First-principles data

Q: What does HSE06 give for the (10-11) surface of KScO2 in R-3m, rhombohedral (outermost layer a half layer of K, subsurface O, from the bulk band edges)?
A: The valence band maximum below the vacuum level is 3.8 eV.

Q: What does HSE06 give for the (101) surface of Zn2SnSiAs4 in I-4, tetragonal (outermost layer As, subsurface Zn, from the bulk band edges)?
A: The valence band maximum below the vacuum level is 5.0 eV.

Task: estimate the r2SCAN result for the (010) surface of Sr2HoRuO6 in P21/c (ending in O over O and Sr, from the bulk band edges) (remark: 4f levels left out).
Answer: valence band maximum below the vacuum level 5.6 eV

Task: estimate the r²SCAN+rVV10 result for the (100) surface of CsP7 in Pbcm (ending in P over 2 P, from the bulk band edges).
Answer: valence band maximum below the vacuum level 4.8 eV

Q: What does r2SCAN give for the (110) surface of CsLiCdP2O7 in Pmc21, orthorhombic (outermost layer 2 Cs, subsurface O, from the bulk band edges)?
A: The valence band maximum below the vacuum level is 6.2 eV.

Q: What does HSE06 give for the (0001) surface of ScCrS3 in R-3, rhombohedral (outermost layer Cr, subsurface 3 S, from the bulk band edges)?
A: The valence band maximum below the vacuum level is 7.7 eV.

Task: estimate the HSE06 result for the (001) surface of CoSF in P2/m, monoclinic (outermost layer S, subsurface Co, from the bulk band edges).
Answer: valence band maximum below the vacuum level 6.0 eV

Task: estimate the r2SCAN result for the (101) surface of BaCuTeF in P4/nmm, tetragonal (outermost layer Te, subsurface CuF, from the bulk band edges).
Answer: valence band maximum below the vacuum level 4.0 eV